{"formula": "monoclinic RbRuO3", "sg": "P2_1/c, monoclinic", "case": "keeping the KRuO3 lattice", "xc": "DFT (PBEsol)", "average nearest-neighbour interatomic distance [Å]": 1.984, "average Rb-site bond length (5 nearest neighbors) [Å]": 2.833}
{"formula": "trigonal CaMn2Sb2", "sg": "P-3m1, trigonal", "case": "ε_biax = +3% in the (0001) plane, all other strains zero", "xc": "DFT (PBEsol)", "remark": "not the ground state", "average nearest-neighbour interatomic distance [Å]": 2.743, "minimum first-shell coordination distance d_min of Ca [Å]": 3.186, "longest Ca bond length in the first coordination shell [Å]": 3.186}
{"formula": "Hf2NbS3Te3", "sg": "P3m1", "case": "-3% biaxial strain in the (0001) plane, other dimensions held", "xc": "r2SCAN+D3(BJ)", "average nearest-neighbour interatomic distance [Å]": 2.645, "minimum first-shell coordination distance d_min of Nb [Å]": 2.483, "longest Nb bond length in the first coordination shell [Å]": 2.483}
{"formula": "Pb2MgSnS4", "sg": "Pmm2", "case": "on the lattice of Pb2CdSnS4", "xc": "DFT (r2SCAN)", "average nearest-neighbour interatomic distance [Å]": 2.803, "average Mg-site bond length (6 nearest neighbors) [Å]": 2.782}
{"formula": "trigonal ordered Zr0.5Hf0.5N", "sg": "P3m1, trigonal", "case": "keeping the ZrTiN2 lattice", "xc": "DFT (r2SCAN)", "average nearest-neighbour interatomic distance [Å]": 2.196, "average Hf-site bond length (6 nearest neighbors) [Å]": 2.189}
{"formula": "orthorhombic Pd5Ni7", "sg": "Cmmm, orthorhombic", "case": "keeping the Co5Ni7 lattice", "xc": "DFT (r2SCAN)", "average nearest-neighbour interatomic distance [Å]": 2.365, "average Pd-site bond length (12 nearest neighbors) [Å]": 2.493}
{"formula": "orthorhombic ZrB", "sg": "Pnma, orthorhombic", "case": "keeping the TiB lattice", "xc": "DFT (r2SCAN)", "average nearest-neighbour interatomic distance [Å]": 2.057, "average Zr-site bond length (7 nearest neighbors) [Å]": 2.392}
{"formula": "IrSbTe", "sg": "Pmn21", "case": "on the lattice of IrAsTe", "xc": "DFT (r2SCAN)", "average nearest-neighbour interatomic distance [Å]": 2.534, "average Sb-site bond length (4 nearest neighbors) [Å]": 2.600}
{"formula": "rhombohedral NiZrO3", "sg": "R-3, rhombohedral", "case": "keeping the NiTiO3 lattice", "xc": "DFT (r2SCAN)", "average nearest-neighbour interatomic distance [Å]": 1.960, "average Zr-site bond length (6 nearest neighbors) [Å]": 2.065}
{"formula": "Ta2MoS4Se2", "sg": "P-6m2", "case": "+3% biaxial strain in the (0001) plane, other dimensions held", "xc": "r2SCAN+rVV10", "average nearest-neighbour interatomic distance [Å]": 2.515, "minimum first-shell coordination distance d_min of S [Å]": 2.494, "longest S bond length in the first coordination shell [Å]": 2.499}
{"formula": "orthorhombic AgAlSe2", "sg": "Pna2_1, orthorhombic", "case": "keeping the AgAlS2 lattice", "xc": "hybrid DFT (HSE06)", "average nearest-neighbour interatomic distance [Å]": 2.364, "average Se-site bond length (4 nearest neighbors) [Å]": 2.446}
{"formula": "monoclinic LaCe2Sn3Bi6", "sg": "C2/m, monoclinic", "case": "under uniaxial strain of +3% in the [010] direction, other dimensions fixed", "xc": "DFT (r2SCAN)", "average nearest-neighbour interatomic distance [Å]": 3.386, "minimum first-shell coordination distance d_min of La [Å]": 3.454, "longest La bond length in the first coordination shell [Å]": 3.654}
{"formula": "orthorhombic TlAlO2", "sg": "Ima2, orthorhombic", "case": "keeping the TlGaO2 lattice", "xc": "hybrid DFT (HSE06)", "average nearest-neighbour interatomic distance [Å]": 2.033, "average Al-site bond length (4 nearest neighbors) [Å]": 1.785}
{"formula": "GeSb2Te4", "case": "2D sheet, uniaxial Δa/a0 = +2% at fixed transverse dimensions, with a the shortest lattice vector", "xc": "DFT (PBEsol)", "average nearest-neighbour interatomic distance [Å]": 2.945, "separation of the outermost nuclei along the surface normal [Å]": 10.81, "minimum first-shell coordination distance d_min of Ge [Å]": 2.792, "longest Ge bond length in the first coordination shell [Å]": 2.813}
{"formula": "blue gold (AuIn2)", "case": "ε_biax = +3% in the (110) plane, all other strains zero", "xc": "DFT (r2SCAN)", "average nearest-neighbour interatomic distance [Å]": 2.889, "minimum first-shell coordination distance d_min of In [Å]": 2.889, "longest In bond length in the first coordination shell [Å]": 2.920}
{"formula": "orthorhombic Ni7Ge", "sg": "Pmm2, orthorhombic", "xc": "DFT (PBEsol)", "average nearest-neighbour interatomic distance [Å]": 2.448, "unit-cell parameter a [Å]": 4.047, "lattice constant b [Å]": 4.952, "cell parameter along the c axis [Å]": 4.272, "average Ni-site bond length (12 nearest neighbors) [Å]": 2.472}
{"formula": "rhombohedral ordered Cd0.75Hg0.25S", "sg": "R3m, rhombohedral", "case": "ε_biax = +3% in the (11-20) plane, all other strains zero", "xc": "DFT (r2SCAN)", "average nearest-neighbour interatomic distance [Å]": 2.598, "minimum first-shell coordination distance d_min of Hg [Å]": 2.615, "longest Hg bond length in the first coordination shell [Å]": 2.623}
{"formula": "tetragonal LaCu6As2", "sg": "P4/mmm, tetragonal", "case": "keeping the SrCu6As2 lattice", "xc": "DFT (r2SCAN)", "average nearest-neighbour interatomic distance [Å]": 2.554, "average La-site bond length (16 nearest neighbors) [Å]": 3.389}
{"formula": "trigonal ordered GaAs0.375Sb0.625", "sg": "P3m1, trigonal", "case": "strained +0.75% in shear between [11-20] and [1-100]", "xc": "DFT (r2SCAN)", "average nearest-neighbour interatomic distance [Å]": 2.547, "minimum first-shell coordination distance d_min of Sb [Å]": 2.606, "longest Sb bond length in the first coordination shell [Å]": 2.673}
{"formula": "tetragonal SrAgTeBr", "sg": "P4/nmm, tetragonal", "case": "keeping the SrAgTeCl lattice", "xc": "hybrid DFT (HSE06)", "average nearest-neighbour interatomic distance [Å]": 2.974, "average Br-site bond length (8 nearest neighbors) [Å]": 3.168}
{"formula": "monoclinic WOF4", "sg": "C2/c, monoclinic", "case": "keeping the ReOF4 lattice", "xc": "r2SCAN+rVV10", "average nearest-neighbour interatomic distance [Å]": 1.802, "average W-site bond length (5 nearest neighbors) [Å]": 1.829}
{"formula": "Lu6O3N2", "sg": "C2/m", "case": "+1.5% biaxial strain in the (100) plane, other dimensions held", "xc": "DFT (r2SCAN)", "average nearest-neighbour interatomic distance [Å]": 2.320, "minimum first-shell coordination distance d_min of Lu [Å]": 2.303, "longest Lu bond length in the first coordination shell [Å]": 2.416}
{"formula": "TaW2Al", "sg": "Fm-3m", "case": "on the lattice of TaW2Cu", "xc": "DFT (PBEsol)", "average nearest-neighbour interatomic distance [Å]": 2.706, "average Al-site bond length (8 nearest neighbors) [Å]": 2.706}
{"formula": "tetragonal Nb2N", "sg": "I4_1/amd, tetragonal", "case": "keeping the Mo2N lattice", "xc": "DFT (r2SCAN)", "average nearest-neighbour interatomic distance [Å]": 2.118, "average Nb-site bond length (3 nearest neighbors) [Å]": 2.128}
{"formula": "alpha-V2O5", "sg": "Pmmn, orthorhombic", "case": "strained +4.5% in shear between [001] and [010]", "xc": "DFT (r2SCAN)", "average nearest-neighbour interatomic distance [Å]": 1.696, "minimum first-shell coordination distance d_min of V [Å]": 1.589, "longest V bond length in the first coordination shell [Å]": 2.041}
{"formula": "tetragonal Pb5GeSe3S3", "sg": "P4/mmm, tetragonal", "case": "keeping the Pb5SnSe3S3 lattice", "xc": "DFT (PBEsol)", "average nearest-neighbour interatomic distance [Å]": 2.911, "average Ge-site bond length (6 nearest neighbors) [Å]": 2.914}
{"formula": "trigonal ordered Hf0.75Ti0.25Se1.75Te0.25", "sg": "P3m1, trigonal", "case": "keeping the Hf3ZrSe7Te lattice", "xc": "r2SCAN+rVV10", "average nearest-neighbour interatomic distance [Å]": 2.667, "average Ti-site bond length (6 nearest neighbors) [Å]": 2.689}
{"formula": "Pb2ScBiO6", "sg": "Fm-3m", "case": "on the lattice of Pb2ScNbO6", "xc": "hybrid DFT (HSE06)", "average nearest-neighbour interatomic distance [Å]": 2.197, "average Bi-site bond length (6 nearest neighbors) [Å]": 2.028}
{"formula": "trigonal ordered In0.5Al0.5P0.5Sb0.5", "sg": "P3m1, trigonal", "case": "keeping the InGaPSb lattice", "xc": "DFT (r2SCAN)", "average nearest-neighbour interatomic distance [Å]": 2.489, "average Al-site bond length (4 nearest neighbors) [Å]": 2.567}
{"formula": "trigonal Bi2CN2O2", "sg": "P-3m1, trigonal", "case": "ε_biax = +2.4% in the (10-10) plane, all other strains zero", "xc": "hybrid DFT (HSE06)", "average nearest-neighbour interatomic distance [Å]": 1.841, "minimum first-shell coordination distance d_min of N [Å]": 1.231, "longest N bond length in the first coordination shell [Å]": 1.231}
{"formula": "β-Li3N", "case": "strained +1.5% in shear between [11-20] and [1-100]", "xc": "hybrid DFT (HSE06)", "average nearest-neighbour interatomic distance [Å]": 2.032, "minimum first-shell coordination distance d_min of N [Å]": 2.015, "longest N bond length in the first coordination shell [Å]": 2.321}
{"formula": "hexagonal SiAs2O7", "sg": "P6_3/m, hexagonal", "case": "keeping the SiP2O7 lattice", "xc": "DFT (r2SCAN)", "average nearest-neighbour interatomic distance [Å]": 1.678, "average As-site bond length (4 nearest neighbors) [Å]": 1.670}